Simulation summary

r2SCAN run on Cu8 Mg3 Zn1 in R3m finished: avg. Bader charge (Mg) = 1.57 e, avg. Bader charge (Cu) = -0.59 e, avg. Bader charge (Zn) = 0.03 e
r2SCAN run on C3 In3 Sc4 Y2 in C2/c finished: avg. Bader charge (Y) = 1.74 e, avg. Bader charge (Sc) = 1.62 e, avg. Bader charge (In) = -1.06 e, avg. Bader charge (C) = -2.26 e
r2SCAN run on Ca2 Mg1 Pt4 Sn3 in P-4m2 finished: avg. Bader charge (Ca) = 1.47 e, avg. Bader charge (Mg) = 1.57 e, avg. Bader charge (Pt) = -1.46 e, avg. Bader charge (Sn) = 0.44 e
r2SCAN+rVV10 run on NaLaTeS in R-3m finished: avg. Bader charge (Na) = 0.82 e, avg. Bader charge (La) = 1.89 e, avg. Bader charge (Te) = -1.43 e, avg. Bader charge (S) = -1.27 e
r2SCAN run on Cu1 La1 Pd2 in R-3m finished: avg. Bader charge (La) = 1.58 e, avg. Bader charge (Pd) = -0.75 e, avg. Bader charge (Cu) = -0.07 e
r2SCAN run on Ca1 Ga7 Ni5 in Imm2 finished: avg. Bader charge (Ca) = 1.33 e, avg. Bader charge (Ni) = -0.39 e, avg. Bader charge (Ga) = 0.09 e
r2SCAN run on Pd9 Sb2 Sr1 in I4_1/amd finished: avg. Bader charge (Sr) = 1.48 e, avg. Bader charge (Pd) = -0.30 e, avg. Bader charge (Sb) = 0.62 e
r2SCAN run on Ca2 Ge1 Si1 in P2_1/m finished: avg. Bader charge (Ca) = 1.34 e, avg. Bader charge (Ge) = -1.41 e, avg. Bader charge (Si) = -1.27 e